First-principles data

## SnSiAs2 [I-42d]
SCAN results
formation energy per atom: 0.13 eV atom⁻¹

## Ni3Pd3GeSi5 [P4mm]
r²SCAN+rVV10 results
formation energy per atom: -0.38 eV atom⁻¹

## cadmium beryllium telluride Cd3Be5Te8 [R3m]
PET-MAD-S 1.6 (machine-learned potential) results
formation energy per atom: -0.44 eV atom⁻¹

## FeNi4Cu2 intermetallic [C2/m]
r²SCAN results
formation energy per atom: 0.01 eV atom⁻¹

## Co3Pt2Al3 intermetallic [R-3m]
HSE results
formation energy per atom: -0.58 eV atom⁻¹

## scandium sulfide Sc4S3 [R-3m]
rev-vdW-DF2 results
formation energy per atom: -1.78 eV atom⁻¹

## molybdenum niobium germanide Mo2NbGe2 [P4/mbm]
GGA-PBEsol results
formation energy per atom: -0.14 eV atom⁻¹

## barium antimonide BaSb3 [P21/c]
revTPSS results
formation energy per atom: -0.53 eV atom⁻¹